formula & symmetry & case & method & remark & surface energy [J/m²] \\
\hline
cubic AlRhFeHf (110) surface & F-43m, no. 216 & slab thickness = 6.5 Å & r2SCAN & doubtful: it includes the strain energy of another functional's geometry & 2.19 \\